Computed values

At the DFT-r2SCAN level, the 96 O atoms in amorphous InGaZnO$_4$ with a low mass density of 4.75 g cm⁻³ (defect-free, quenched sample 5) (remark: not checked against measurements; a learned potential made the glass) shows a mean initial-state O 1s binding-energy shift (of the 3 bonded to 3 In, relative to the mean of all) of -0.43 eV, a mean initial-state O 1s binding-energy shift (of the 3 bonded to 3 In and 1 Ga, relative to the mean of all) of 0.55 eV, a mean initial-state O 1s binding-energy shift (of the 3 bonded to 3 In and 1 Zn, relative to the mean of all) of 0.47 eV, a mean initial-state O 1s binding-energy shift (of the 7 bonded to 1 In and 2 Ga, relative to the mean of all) of 0.02 eV, a mean initial-state O 1s binding-energy shift (of the 16 bonded to 1 In, 1 Ga and 1 Zn, relative to the mean of all) of -0.01 eV and a mean initial-state O 1s binding-energy shift (of the 4 bonded to 1 In, 1 Ga and 2 Zn, relative to the mean of all) of 0.22 eV. According to DFT-r2SCAN, the 12 O atoms (those within 4 Å of the defect) at interstitial H (charge -1; as H on metal; nearest metals In at 1.8 Å, In at 2.1 Å, In at 2.8 Å, In at 2.8 Å and In at 2.8 Å) in amorphous indium gallium zinc oxide with an atomic ratio of In:Ga:Zn = 10:1:1 (remark: not checked against measurements; a learned potential made the glass; usually not the lowest form at this charge; without the cell's charged background, about 0.2 eV higher per unit of positive charge) has a mean initial-state O 1s binding-energy shift (relative to the same atoms without the defect) of -0.15 eV. At the DFT-r2SCAN level, the 14 O atoms (those within 4 Å of the defect) at an O vacancy holding two H (charge 0; as two H on metals; the missing O was bonded to 2 In and 2 Ga; nearest metals Ga at 1.7 Å, Ga at 2.2 Å, In at 2.4 Å, In at 2.4 Å and Zn at 3.6 Å) in amorphous indium gallium zinc oxide with an atomic ratio of In:Ga:Zn = 4:2:3 (remark: not checked against measurements; a learned potential made the glass) shows a mean initial-state O 1s binding-energy shift (relative to the same atoms without the defect) of 0.07 eV. According to DFT-r2SCAN, the 12 O atoms (those within 4 Å of the defect) at an O vacancy (charge 0; the missing O was bonded to 1 In, 1 Ga and 2 Zn; nearest metals Zn at 1.6 Å, Ga at 1.8 Å, Zn at 1.8 Å, In at 2.9 Å and Zn at 3.4 Å) in amorphous In-Ga-Zn oxide (In:Ga:Zn = 2:1:2) (remark: not checked against measurements; a learned potential made the glass) has a mean initial-state O 1s binding-energy shift (relative to the same atoms without the defect) of -0.08 eV. According to DFT-r2SCAN, the 19 non-hydroxyl O atoms (those within 4 Å of the defect) at an O vacancy holding two H (charge +2; as one H on metal and a hydroxyl; the missing O was bonded to 4 In; nearest metals In at 2.1 Å, In at 2.2 Å, In at 2.3 Å, In at 2.7 Å and In at 3.6 Å) in amorphous In-Ga-Zn oxide (In:Ga:Zn = 4:1:1) (remark: not checked against measurements; a learned potential made the glass; includes a lasting rearrangement of the glass; without the cell's charged background, about 0.2 eV higher per unit of positive charge) has a mean initial-state O 1s binding-energy shift (relative to the same atoms without the defect) of 0.09 eV. According to PBEsol on HSE06 geometries, the model's 2 O atoms bonded to two Al in the amorphous Al2SiO5 in a stack of Al2SiO5 on GaN(0001) (remark: atoms' shifts narrowly missed their lab check; one small model of the interface) has a mean initial-state O 1s binding-energy shift (relative to the mean line inside the amorphous Al2SiO5) of -1.31 eV, a lowest initial-state O 1s binding-energy shift (relative to the mean line inside the amorphous Al2SiO5) of -1.33 eV and a highest initial-state O 1s binding-energy shift (relative to the mean line inside the amorphous Al2SiO5) of -1.30 eV. According to DFT-r2SCAN, the 13 O atoms (those within 4 Å of the defect) at an O vacancy (charge 0; the missing O was bonded to 2 In and 2 Zn; nearest metals Zn at 1.6 Å, Zn at 1.8 Å, In at 1.9 Å, In at 2.8 Å and Zn at 2.9 Å) in amorphous In-Zn mixed oxide with a molar In-to-Zn ratio of 1:3 (remark: not checked against measurements; a learned potential made the glass) has a mean initial-state O 1s binding-energy shift (relative to the same atoms without the defect) of 0.00 eV. According to PBEsol on r2SCAN geometries, the model's 55 O atoms bonded to two Hf and two Zr in the orthorhombic Hf0.5Zr0.5O2 in a stack of W(001)/orthorhombic Hf$_{0.5}$Zr$_{0.5}$O$_2$/W(001) stack with 6.0 extra O atoms per nm² (remark: atoms' shifts narrowly missed their lab check; one small model of the interface; the stack has a lower, rebuilt form; the shift's zero is unsure by a few tenths of an eV) has a mean initial-state O 1s binding-energy shift (relative to the mean line 3 to 5.5 Å from the metal in the orthorhombic Hf0.5Zr0.5O2) of 0.14 eV, a lowest initial-state O 1s binding-energy shift (relative to the mean line 3 to 5.5 Å from the metal in the orthorhombic Hf0.5Zr0.5O2) of -0.28 eV and a highest initial-state O 1s binding-energy shift (relative to the mean line 3 to 5.5 Å from the metal in the orthorhombic Hf0.5Zr0.5O2) of 0.55 eV. At the DFT-r2SCAN level, the 11 non-hydroxyl O atoms (those within 4 Å of the defect) at interstitial H (charge -1; as a hydroxyl; nearest metals Ga at 2.3 Å, Zn at 2.3 Å, Zn at 2.4 Å, Zn at 2.6 Å and Zn at 2.7 Å) in amorphous Ga-Zn mixed oxide with a molar Ga-to-Zn ratio of 1:2 (remark: not checked against measurements; a learned potential made the glass; metals trap two of the electrons, and in HSE06 such forms are almost never as stable as charge +1; includes a lasting rearrangement of the glass; without the cell's charged background, about 0.2 eV higher per unit of positive charge) shows a mean initial-state O 1s binding-energy shift (relative to the same atoms without the defect) of -0.30 eV. According to DFT-r2SCAN, the 11 O atoms (those within 4 Å of the defect) at an O vacancy (charge 0; the missing O was bonded to 3 In and 1 Ga; nearest metals In at 1.5 Å, In at 1.9 Å, Ga at 2.4 Å, In at 2.8 Å and Zn at 3.2 Å) in amorphous indium gallium zinc oxide with an atomic ratio of In:Ga:Zn = 2:1:1 (remark: not checked against measurements; a learned potential made the glass; includes a lasting rearrangement of the glass) has a mean initial-state O 1s binding-energy shift (relative to the same atoms without the defect) of 0.28 eV. According to PBEsol on HSE06 geometries, the model's 9 O atoms bonded to two Ga and one In in the amorphous InGa3Zn2O8 in a stack of a-HfO$_2$ on a-InGa$_3$Zn$_2$O$_8$ (remark: atoms' shifts narrowly missed their lab check; one small model of the interface) has a mean initial-state O 1s binding-energy shift (relative to the mean line inside the amorphous InGa3Zn2O8) of -0.09 eV, a lowest initial-state O 1s binding-energy shift (relative to the mean line inside the amorphous InGa3Zn2O8) of -0.84 eV and a highest initial-state O 1s binding-energy shift (relative to the mean line inside the amorphous InGa3Zn2O8) of 0.69 eV. According to DFT-r2SCAN, the 10 non-hydroxyl O atoms (those within 4 Å of the defect) at interstitial H (charge -1; as a hydroxyl; nearest metals Ga at 2.4 Å, In at 2.6 Å, In at 2.7 Å, Ga at 2.8 Å and Ga at 2.9 Å) in amorphous In-Ga mixed oxide with a molar In-to-Ga ratio of 1:1 (remark: not checked against measurements; a learned potential made the glass; the structure isn't a minimum in HSE06; metals trap two of the electrons, and in HSE06 such forms are almost never as stable as charge +1; includes a lasting rearrangement of the glass; without the cell's charged background, about 0.2 eV higher per unit of positive charge) has a mean initial-state O 1s binding-energy shift (relative to the same atoms without the defect) of 0.02 eV. According to DFT-r2SCAN, the 14 non-hydroxyl O atoms (those within 4 Å of the defect) at interstitial H (charge +1; as a hydroxyl; nearest metals Ga at 2.7 Å, In at 2.8 Å, In at 2.8 Å, In at 2.8 Å and Zn at 2.9 Å) in amorphous indium gallium zinc oxide with an atomic ratio of In:Ga:Zn = 3:1:2 (remark: not checked against measurements; a learned potential made the glass; includes a lasting rearrangement of the glass; without the cell's charged background, about 0.2 eV higher per unit of positive charge) has a mean initial-state O 1s binding-energy shift (relative to the same atoms without the defect) of -0.05 eV. According to DFT-r2SCAN, the 12 non-hydroxyl O atoms (those within 4 Å of the defect) at interstitial H (charge -1; as a hydroxyl; nearest metals Ga at 2.3 Å, Ga at 2.6 Å, Ga at 2.7 Å, In at 2.8 Å and Ga at 3.1 Å) in amorphous In-Ga mixed oxide with a molar In-to-Ga ratio of 1:2 (remark: not checked against measurements; a learned potential made the glass; metals trap two of the electrons, and in HSE06 such forms are almost never as stable as charge +1; includes a lasting rearrangement of the glass; without the cell's charged background, about 0.2 eV higher per unit of positive charge) has a mean initial-state O 1s binding-energy shift (relative to the same atoms without the defect) of 0.05 eV. At the DFT-r2SCAN level, the 13 O atoms (those within 4 Å of the defect) at an O vacancy (charge +2; the missing O was bonded to 1 Ga and 3 Zn; nearest metals Zn at 2.2 Å, Zn at 2.4 Å, Ga at 2.4 Å, Zn at 2.6 Å and Ga at 3.1 Å) in amorphous indium gallium zinc oxide with an atomic ratio of In:Ga:Zn = 1:1:4 (remark: not checked against measurements; a learned potential made the glass; without the cell's charged background, about 0.2 eV higher per unit of positive charge) shows a mean initial-state O 1s binding-energy shift (relative to the same atoms without the defect) of 0.14 eV. According to DFT-r2SCAN, the 19 O atoms (those within 4 Å of the defect) at an O vacancy holding one H (charge -1; as H on metal; the missing O was bonded to 1 In, 2 Ga and 1 Zn; nearest metals Ga at 1.3 Å, In at 1.7 Å, Zn at 2.7 Å, Ga at 3.1 Å and Zn at 3.3 Å) in amorphous indium gallium zinc oxide with an atomic ratio of In:Ga:Zn = 2:1:3 (remark: not checked against measurements; a learned potential made the glass; metals trap two of the electrons, and in HSE06 such forms are almost never as stable as charge +1; without the cell's charged background, about 0.2 eV higher per unit of positive charge) has a mean initial-state O 1s binding-energy shift (relative to the same atoms without the defect) of -0.15 eV.